DFT results

At the r2SCAN meta-GGA level, Pt$_5$O$_8$ (F$\bar{4}$3m) (remark: doubtful: the gap is so narrow that the bands may be inverted) shows a mean electron effective mass of 1.18 m_e.
At the r2SCAN meta-GGA level, CaLiAs (P$\bar{6}$m2) shows a mean electron effective mass of 0.61 m_e.
According to PBEsol+D3(BJ), Ga$_7$AlS$_8$ (P3m1) (+2% biaxial strain in the (0001) plane) (remark: doubtful) has a mean electron effective mass of 0.22 m_e.
At the r2SCAN meta-GGA level, Pb$_2$ZnS$_2$Se (Cmc2$_1$) (on the lattice of Cd2ZnS2Se) (remark: doubtful) shows a mean electron effective mass of 0.30 m_e.
At the r2SCAN meta-GGA level, SrYAgSe$_3$ (Cmcm) shows a mean electron effective mass of 0.70 m_e.
At the rMGGAC level, Na$_2$CdSnCl$_6$ (R3) shows a mean electron effective mass of 0.78 m_e.
At the rev-vdW-DF2 level, TeBr$_3$ (Cm) (remark: doubtful) shows a mean electron effective mass of 1.77 m_e.
At the mBEEF level, RbAgHgS$_2$ (I$\bar{4}$m2) shows a mean electron effective mass of 0.24 m_e.
According to TASK, RbKC$_2$O$_2$ (Cmcm) (-3% uniaxial strain along [010]) has a mean electron effective mass of 0.73 m_e.
At the r2SCAN meta-GGA level, CsH$_5$P$_2$O$_8$ (P$\bar{1}$) (-1.5% biaxial strain in the (100) plane) shows a mean electron effective mass of 0.50 m_e.
At the HSE06 hybrid DFT level, AgSbS$_2$ (Pnma) (+0.5% biaxial strain in the (010) plane) shows a mean electron effective mass of 0.36 m_e.
In the lab, unstrained As2Te3 (C2/m) shows an electron mass of 0.36 m_e (300 K). According to rev-vdW-DF2, α-As$_2$Te$_3$ (+1% uniaxial strain along [001]) (remark: doubtful: the gap is so narrow that the bands may be inverted) has a mean electron effective mass of 0.17 m_e.
At the HSE06+D3 level, C$_7$H$_3$F$_2$As (P2$_1$/m) (at 4 GPa) shows a mean electron effective mass of 1.81 m_e.
According to r²SCAN+rVV10, CAuClSe (Cmcm) (-1.5% biaxial strain in the (010) plane) has a mean electron effective mass of 0.83 m_e.
At the r2SCAN meta-GGA level, Tl$_2$SnBr$_6$ (Fm$\bar{3}$m) (on the lattice of Tl2SnCl6) shows a mean electron effective mass of 0.22 m_e.
According to r²SCAN+D3(BJ), C$_4$H$_{12}$I$_4$N$_2$ (P$\bar{1}$) (at 9 GPa) has a mean electron effective mass of 0.69 m_e.